DFT results

AsSe4V (space group P-6m2, hexagonal) | PBE+D3(BJ) | mean density of states in a window of roughly ±0.2 eV centred on EF 0.345 states/eV per atom | spin polarization ratio near the Fermi energy -23.33 % | maximum local spin moment 0.930 μB
ZrCuSi2 (space group P4/nmm) | LDA | mean density of states in a window of roughly ±0.2 eV centred on EF 0.390 states/eV per atom